DFT results

[transition-state theory on optB88-vdW//r2SCAN+rVV10] bare Co(0001), reaction CoCp(CO)2 → Co(C5H5)(CO)* + CO* (CoCp(CO)2 = dicarbonyl(cyclopentadienyl)cobalt) at a full inhibitor layer of (dimethylamino)trimethylsilane (bound by SiMe3(NMe2) → SiC5H14N* + ½ H2; 2.0 per nm²), 1.47 nm² cell, gas at 10 Pa (remark: not checked against measurements; from a constrained structure, not a true saddle; with estimated vibrations): Arrhenius Ea of the reaction from the adsorbed state at 250 °C = 0.32 eV, common logarithm of the forward reaction rate coefficient (per second, from the adsorbed state) at 250 °C = 10.0, decadic logarithm of the reverse reaction rate constant, k in s⁻¹, at 250 °C = 7.8, log₁₀ of the forward reaction rate per surface site (s⁻¹) at 250 °C, back reaction ignored = 4.2
[transition-state theory on HSE06-D3(BJ)//r2SCAN+rVV10] methylated amorphous SiO2 (a model of SiOCH), with 2.8 Si-CH3 and 1.4 OH per nm², triisobutylaluminium adsorbed on a full inhibitor layer of (dimethylamino)trimethylsilane (bound by SiMe3(NMe2) + H* → SiC3H9* + C2H7N; 0.7 per nm²), 1.45 nm² cell (remark: not checked against measurements; one patch of a glass that a learned potential made; the slab may have a lower form; with estimated vibrations): Arrhenius activation energy Ea,des for desorption of the intact molecule, T = 250 °C = 0.87 eV, decadic logarithm of the molecular desorption rate constant in s⁻¹ at 150 °C = 9.1, decadic logarithm of the molecular desorption rate constant in s⁻¹ at 250 °C = 11.1, decadic logarithm of the molecular desorption rate constant in s⁻¹ at 350 °C = 12.4
[HSE06-D3(BJ)//r2SCAN+rVV10] hydroxylated rutile SnO2(110) (4.7 terminal and 4.7 bridging OH per nm²), reaction Ru(dmbd)(CO)3 → Ru(dmbd)(CO)2* + CO (Ru(dmbd)(CO)3 = tricarbonyl(2,3-dimethylbutadiene)ruthenium), lateral cell area: 1.29 nm² (remark: r2SCAN+rVV10 missed its lab check on barriers; sensitive to the slab's thickness): ΔE‡ (from the adsorbed state) = 1.61 eV, TS energy relative to separated reactants = 0.90 eV
[transition-state theory on rev-vdW-DF2//r2SCAN+rVV10] clean TiN(100), reaction Ru(EtCp)2 → C14H17Ru* + H* (by C-H scission, on the surface's metal atoms; Ru(EtCp)2 = bis(ethylcyclopentadienyl)ruthenium) at a full inhibitor layer of (dimethylamino)dimethyl(octyl)silane (bound by SiMe2(nOct)(NMe2) → SiC12H28N* + ½ H2; 1.1 per nm²), less one molecule per cell,, 10 Pa gas pressure, 1.78 nm² cell (remark: not checked against measurements; its electronic state is in doubt; with estimated vibrations): Arrhenius Ea of the reaction from the adsorbed state at 250 °C = 1.41 eV, common logarithm of the forward reaction rate coefficient (per second, from the adsorbed state) at 250 °C = -0.1, decadic logarithm of the reverse reaction rate constant, k in s⁻¹, at 250 °C = 6.5, decadic logarithm of the reaction probability per incident molecule at 250 °C = -8.9
[transition-state theory on rev-vdW-DF2//r2SCAN+rVV10] amorphous Si2N2O slab bearing NH2 (1.7 nm⁻²), OH (3.4 nm⁻²) and NH (3.4 nm⁻²), reaction N-H* + Hf(NMe2)4 → N-Hf(NMe2)3* + HNMe2 (Hf(NMe2)4 = tetrakis(dimethylamido)hafnium) at a full inhibitor layer of (dimethylamino)trimethylsilane (bound by SiMe3(NMe2) + H* → SiC3H9* + C2H7N; 2.5 per nm²), 10 Pa gas pressure, 1.18 nm² cell (remark: not checked against measurements; its edge-sharing tetrahedra may be unusually reactive; one patch of a glass that a learned potential made; the slab has a lower form; with estimated vibrations): Arrhenius Ea of the reaction from the adsorbed state at 250 °C = 2.17 eV, common logarithm of the forward reaction rate coefficient (per second, from the adsorbed state) at 250 °C = -14.9, decadic logarithm of the reverse reaction rate constant, k in s⁻¹, at 250 °C = 9.8, decadic logarithm of the reaction probability per incident molecule at 250 °C = -29.8
[transition-state theory on HSE06-D3(BJ)//r2SCAN+rVV10] aminated monoclinic HfO2(001), with 3.8 bridging NH2 and 3.8 bridging OH per nm², tricarbonyl(trimethylenemethane)ruthenium adsorbed, 1.06 nm² cell, gas at 10 Pa (remark: not checked against measurements; a lower, reacted state exists; the slab has a lower form): log10 θ_mol,eq (fractional, non-reactive) at 250 °C = -7.1
[rev-vdW-DF2//r2SCAN+rVV10] amorphous Si3N4 with 4.3 NH2 and 4.3 NH per nm², tetrakis(dimethylamido)hafnium adsorbed on a full inhibitor layer of 1,2-ethanedithiol (bound by ethanedithiol + NH2* → C2H5S2* + NH3; 3.4 per nm²), 1.16 nm² cell (remark: not checked against measurements; one patch of a glass that a learned potential made; the reference layer relaxed to a lower form; the slab has a lower form): E_ads of the molecule (negative = bound) = -0.71 eV
[r2SCAN+rVV10] clean (110) facet of Cu, HfCl4 adsorbed on a full inhibitor layer of (dimethylamino)trimethylsilane (bound by SiMe3(NMe2) → SiC5H14N* + ½ H2; 1.9 per nm²), lateral cell area: 1.08 nm² (remark: not checked against measurements): E_ads of the molecule (negative = bound) = -1.19 eV
[HSE06-D3(BJ)//r2SCAN+rVV10] w-CoO(0001) with a bridging OH density of 5.7 × 10¹⁴ cm⁻² (Co native oxide model), reaction C2H5O* + H2 → EtOH + H* at a full inhibitor layer of ethanol (bound by EtOH + OH* → C2H5O* + H2O; 5.7 per nm²), lateral cell area: 1.40 nm² (remark: r2SCAN+rVV10 missed its lab check on layers' densities and losses; includes a rearrangement of the surface; the reference surface relaxed to a lower form): ΔE‡ (from the adsorbed state) = 0.68 eV
[transition-state theory on r2SCAN+rVV10] Cu native-oxide surrogate, Cu2O(100) with 5.6 bridging OH per square nanometer, reaction O-H* + MoO2(acac)2 → O-MoO2(acac)* + Hacac (MoO2(acac)2 = bis(acetylacetonato)dioxomolybdenum), 10 Pa gas pressure, 1.43 nm² cell (remark: this method missed its lab check on sticking probabilities; a lower path may exist; crowded by its periodic images; the saddle covers only part of the step): Arrhenius Ea of the reaction from the adsorbed state at 250 °C = 0.72 eV, log10 of the first-order pre-exponential factor for reaction of the adsorbed species in s⁻¹ at 250 °C = 12.9, common logarithm of the forward reaction rate coefficient (per second, from the adsorbed state) at 250 °C = 6.0, decadic logarithm of the reaction probability per incident molecule at 250 °C = -0.1
[transition-state theory on r2SCAN+rVV10] bare W(110), reaction C8H17S* → C8H17* + S* at a full inhibitor layer of 1-octanethiol (bound by OctSH → C8H17S* + ½ H2; 6.1 per nm²), 1.48 nm² cell (remark: this method missed its lab check on layers' densities and losses; with estimated vibrations): forward Arrhenius activation energy at 250 °C = 0.68 eV, common logarithm of the preexponential factor (in s⁻¹) of the forward rate constant at 250 °C = 13.1, log10(kf/s⁻¹) at 250 °C = 6.6, log₁₀ of the forward reaction rate per surface site (s⁻¹) at 250 °C, back reaction ignored = 6.6
[rev-vdW-DF2//r2SCAN+rVV10] clean (0001) facet of Ru, H2 adsorbed on a full inhibitor layer of 1-hexyne (bound by BuCCH → C6H9* + ½ H2; 6.3 per nm²), lateral cell area: 1.57 nm² (remark: r2SCAN+rVV10 missed its lab check on layers' densities and losses): E_ads of the molecule (negative = bound) = -0.05 eV